Calculated properties

## clean Ni(111) single-crystal surface, ordered monolayer of the thiol C6HF5S (R-SH → RS* + ½ H2, R = pentafluorophenyl), 2.75 molecules/nm², 1 per cell
r²SCAN+rVV10 on rev-vdW-DF2 geometries results
remark: not checked against measurements
work function of the uncoated surface: 5.01 eV

## third transition state in the aqueous cleavage of the Ge-O bond of Ge(OH)F2-OSiH3 (a cluster model of SiGe's oxide) by HF, 3 further explicit waters, etchant at 1 mol/L, associative path; at this point: 2 H transfers
B3LYP-D4/C-PCM results
Ge-O distance (bond to the leaving group): 1.935 Å
magnitude of the imaginary frequency: 522 cm-1

## CH3Br on a tetragonal MoSi2(110) surface terminated by both Mo and Si atoms
r²SCAN+rVV10//rev-vdW-DF2 results
remark: the same calculation in rev-vdW-DF2 missed its lab check
adsorption energy (negative if bound): -0.88 eV
formation energy (against CH4(g), HBr(g) and H2(g)): -0.03 eV

## clean β-Si3N4(0001) slab, C atom (bonded to 3 H and C; one of 9 alike) of intact adsorbed Ta(NtBu)(NEt2)3, at a coverage of 0.67/nm²
r²SCAN on r²SCAN+rVV10 geometries results
remark: the surface is metastable, as it has a lower form
Bader charge of C (ground state): -0.01 e
Bader charge of C (with the core hole, counting its charge): -1.15 e
adsorbate's gain of Bader electrons with the core hole (which overstates the charge transfer): 0.13
range of the initial-state C 1s shifts over the like atoms (highest less lowest): 0.70 eV

## a shorted capacitor of wurtzite Al0.67Sc0.33N (0001) between Pt(111) electrodes, 8 cation planes thick, ordered alloy with zigzag chains of the rarer cation, fcc Pt strained to fit the film, abrupt single-domain model, with Ru in place of the metal of the electrode's first plane at its top interface, polarized toward the top interface, at the interface that the polarization points away from
r²SCAN+rVV10 results
remark: not checked against measurements
distance from the film's outermost cations to the electrode's first plane: 2.57 Å
buckling of the electrode's first plane: 0.39 Å
Bader charge of the nearer half of the electrode: 0.22 e/nm²
mean Bader charge of the film's outermost N: -1.82 e
greatest height of the film's N beyond its outermost cations: 0.50 Å

## gas-phase dissociative ionization e⁻ + LaPhCl2 → LaCl2⁺ + Ph + 2 e⁻
PBE0-D3(BJ)//ωB97X-D3(BJ) results
remark: not checked against measurements
thermochemical threshold energy at 0 K: 9.20 eV

## CH3N(CH3)CH2CHNCH3 on Al-terminated NiAl(100)
RPBE//rev-vdW-DF2 results
remark: the same calculation in rev-vdW-DF2 missed its lab check
adsorption energy (negative if bound): -1.77 eV
formation energy (against CH4(g), NH3(g) and H2(g)): 5.19 eV

## unsupported (011) nanosheet comprising 8 cationic layers of orthorhombic Pca21-ZrO2, P ∥ c, 1 HF(ads) per face, 38 Å² cell
one-shot HSE06 on r²SCAN+rVV10 orbitals and geometries results
remark: not checked against measurements; the bare film is only metastable; it may have no barrier to the lower form; sensitive to the arrangement of H; only metastable
change in ionisation energy from the bare film (from the bulk band edge, mean of both faces): 1.73 eV

## amorphous HfO2 sandwiched between Ti3AlC(001) electrodes, O atom (bonded to 2 Hf at 1.91 to 1.99 Å with an angle of 122°; 2.2 Å from the defect's centre; 2.3 Å into the amorphous HfO2 from the electrode's outer plane) at a Ti vacancy (in the electrode's outer plane) in a stack
LAK ΔSCF on r²SCAN geometries results
remark: atoms' shifts narrowly missed their lab check; one small model of the interface; the stack's own moments are left out; the oxide's binding energies are probably too high
core-level O 1s binding energy (from the Fermi level, calibrated to one measured line): 530.86 eV

## pristine p(2×2)-reconstructed Si0.5Ge0.5(100) slab with tilted dimers after H adsorption at 9.8 per nm², lateral cell area of 1.23 nm²
r²SCAN+rVV10 results
remark: a rebuilt layer, which a real surface needn't reach; one random arrangement of the alloy; this method missed its lab check on level shifts
shift of the vacuum level from the unmodified surface (against the potential deep in the slab): -0.31 eV

## TiBr4 adsorbed on Si-terminated C54-TiSi2(111) precovered with 8.8 CH3 per nm², 1.36 nm² cell
rev-vdW-DF2 results
remark: this method missed its lab check on clean surfaces; the surface itself rearranges; may include a further rebuilding of the surface
adsorption energy (negative if bound): -0.52 eV

## amorphous Ga-Zn oxide (Ga:Zn = 5:1), Zn atom (bonded to 4 O; 3.74 Å from the defect) at an O vacancy (charge +2; the missing O was bonded to 2 Ga and 1 Zn; nearest metals Ga at 1.8 Å, Zn at 2.4 Å, Ga at 2.5 Å, Ga at 3.2 Å and Ga at 3.5 Å)
HSE06 on r²SCAN geometries results
remark: such values missed their lab check; a learned potential made the glass
quadrupole coupling C_Q of ⁶⁷Zn: 15.0 MHz